With optB86b-vdW, we obtain for LiZrCoSi (space group P-43m) a mean density of states in a window of roughly ±0.4 eV centred on EF of 0.425 states/eV per atom, a spin polarization near the Fermi level of -22.36 % and a maximum local spin moment of 0.946 μ_B.
With SCAN+rVV10, we obtain for C4H4Cl2HgN2O (space group P2_1/c) (at 4.5 GPa) an average electron effective mass of 1.47 m0.
Calculations on Ti4Ag3Au5 (space group I4mm) with MS0 (remark: doubtful: the average over energy may be far from the value at the Fermi level itself, and can even change the other way) yield a mean density of states in a window of roughly ±0.4 eV centred on EF of 0.395 states/eV per atom.
Calculations on ZrPt2S6 (space group C2/m) with rev-vdW-DF2 yield a mean atomic volume of 19.8 Å^3/atom.
With PBEsol, we obtain for Au3NbS3Se (space group R3m) a stiffness matrix element C13 of 30.80 GPa, a stiffness matrix element C33 of 59.62 GPa, a stiffness matrix element C44 of 27.61 GPa, a ν (Hill average) of 0.281, a polycrystalline longitudinal elastic wave velocity vl of 3.144 km s⁻¹ and a S-wave velocity of the polycrystalline material of 1.736 km s⁻¹.
Calculations on Ge4SSeTe2 (space group R3m) (ordering with R3m symmetry, 10% of pairs unlike) with PET-MAD-S 1.6 (machine-learned potential) yield a mean atomic volume of 25.1 Å^3/atom.
With LDA, we obtain for Pd3IrTe6 (space group Cm) a mean density of states in a window of roughly ±0.2 eV centred on EF of 0.440 states/eV per atom.
Calculations on Ag2InSbSe4 (space group C2) with HSE06 yield a mean atomic volume of 29.7 Å^3/atom.